- Mg on Ga's site with added H near the interface of Si3N4 on the polar faces of GaN, 5.9 Å into the GaN from interface 1, the Ga face, (0001), of GaN against Si3N4: HSE06 hybrid DFT (remark: one site in one model; not checked against measurements) passivation reaction energy (negative if exothermic) exchanging atoms with H2 molecules (Fermi level at mid-gap of GaN) -0.08 eV
- an O vacancy with added 2 H near the interface of amorphous ZrO2 on amorphous Al2O3, 0.1 Å into the amorphous Al2O3 from interface 1: HSE06 hybrid DFT (remark: one site in one model; includes a wider rearrangement of the stack; a lower structure may be missing; the passivant doesn't stay bonded at the defect; not checked against measurements) passivation reaction energy (negative if exothermic) exchanging atoms with H2 molecules (Fermi level at mid-gap of amorphous ZrO2) -1.23 eV
- Si dangling bond (backed by two C and one O) with added H near the interface of SiO2 on 3C-SiC(001), 0.7 Å into the 3C-SiC from interface 1: HISS (remark: one site in one model; a lower structure may be missing; the same calculation in HSE06 missed its lab check) passivation reaction energy (negative if exothermic) exchanging atoms with H2 molecules (Fermi level at mid-gap of 3C-SiC) -1.28 eV
- Ge on Ga's site with added H near the interface of Al2O3 on GaN(0001), 3.5 Å into the GaN from interface 1, the Ga face, (0001), of GaN against Al2O3: r2SCAN meta-GGA (remark: one site in one model; the passivant doesn't stay bonded at the defect; its depth differs with its charge; not checked against measurements) passivation reaction energy (negative if exothermic) exchanging atoms with H2 molecules (Fermi level at mid-gap of GaN) 0.08 eV
- near-interface N vacancy complexed with 2 H atoms at Al₂SiO₅/GaN(0001), 1.5 Å into the GaN from interface 1, the Ga face, (0001), of GaN against Al2SiO5: HISS (remark: one site in one model; the defect moves or rebonds away from this site; includes a wider rearrangement of the stack; not checked against measurements) passivation reaction energy (negative if exothermic) exchanging atoms with H2 molecules (Fermi level at mid-gap of GaN) 1.15 eV
- P_Si with additional H near the SiO₂/Si(001) interface of model 3, 0.3 Å into the Si from interface 1: HSE06 hybrid DFT (remark: one site in one model; the passivant doesn't stay bonded at the defect; not checked against measurements) passivation reaction energy (negative if exothermic) exchanging atoms with H2 molecules (Fermi level at mid-gap of Si) -1.13 eV